DFT results

Calculations on the Cu_Ir defect in Ti6IrBi (No. 200) (1 in 4) with r2SCAN yield a substitution energy of 2.07 eV.
With AM05, we obtain for a neutral Ni-on-Mg antisite (14-fold site) in Mg3Ni2In2 (R-3m) (28-atom cell) a density of states within about 0.4 eV of the Fermi energy of 0.382 states/eV per atom.
Calculations on FrCdP (No. 129) with mBEEF yield an average electron effective mass of 0.14 m_e.
Calculations on CrCo3Te4Br4 (No. 1) with r2SCAN+rVV10 (remark: doubtful: the gap is so narrow that the bands may be inverted) yield an average electron effective mass of 0.63 m_e.
With HSE06, we obtain for the Zn_Pd defect (site 2 of 7) in Pt3Pd13 (No. 38) (1 in 26) a substitution energy of -2.03 eV.
With vdW-DF3-opt2, we obtain for the V_Pd^0 defect in Ca2Pd3Ag (No. 166) (24-atom cell, from the pure elements) (remark: doubtful: it includes the strain energy of another functional's geometry) a formation enthalpy of 1.86 eV.
With PBEsol+DMFT, we obtain for Rh3Ru4Ti (Pmm2) a maximum PM-phase persistent d-shell moment of 0.112 μ_B, a maximum short-time (τ = 0) d-shell moment of 1.599 μ_B and a mass enhancement factor of 1.189.
With BEEF-vdW, we obtain for HfFeGe (No. 139) (remark: doubtful: it includes the strain energy of another functional's geometry) a formation energy of -0.49 eV/atom.